compound; system; functional; remark; decadic logarithm of the uptake rate ratio r(Cu(111))/r(SiO2) at 150 °C; decadic logarithm of the uptake rate ratio r(Cu(111))/r(SiO2) at 250 °C
clean Cu(111) surface versus an a-SiO2 surface with 4.1 OH groups per nm²; "initial uptake of isopropoxodimethylaluminium after the inhibitor (dimethylamino)trimethylsilane (100 Pa; a layer with a one-molecule gap in each cell wherever it stays), P_prec = 10 Pa"; transition-state theory on r²SCAN+rVV10 (no better than guessing on published processes); "this method missed its lab check on sticking probabilities; first steps on ideal surfaces, not a film's selectivity; one patch of a glass that a learned potential made; the reference surface relaxed to a lower form; the slab has a lower form; this approach missed its lab check on selectivity; uptake on Cu(111) may be too high; uptake on SiO2 is rough"; 0.0; 0.3